DFT results

crystal & symmetry & method & magnetic moment [μB per atom] \\
\hline
Th3HgC & Pm-3m & DFT (r2SCAN) & 0.00 \\
Pu2C3-type Y2C3 & - & DFT (r2SCAN) & 0.00 \\
BaZnO2 & P3_121 & DFT (r2SCAN) & 0.00 \\
CuMg2GaS4 & Pmn2_1 & B3LYP & 0.00 \\